Calculated properties

| Crystal | Functional | Remark | Result |
|---|---|---|---|
| Al(EtCp)Cl2 adsorbed on Al/Ir-terminated IrAl(110) | rev-vdW-DF2 | - | shortest interfacial Al–Ir bond, adsorbate Al to surface Ir 2.45 Å; shortest bond between an Al atom of the adsorbate and an Al atom of the surface 2.67 Å; shortest interfacial C–Ir bond, adsorbate C to surface Ir 2.21 Å; shortest interfacial C–Al bond, adsorbate C to surface Al 2.29 Å; shortest interfacial Cl–Ir bond, adsorbate Cl to surface Ir 2.57 Å; largest C-C bond length inside the adsorbate 1.53 Å |
| Pd on Se's site in free-standing monolayer 2H-WSe2 | rev-vdW-DF2 | a lower bound, as the guest's own compounds aren't counted; not checked against measurements | E^f(q = 0) at the W-rich limit, Pd chemical potential set by bulk fcc Pd 1.68 eV; E^f(q = 0) at the Se-rich limit, Pd chemical potential set by bulk fcc Pd 2.42 eV |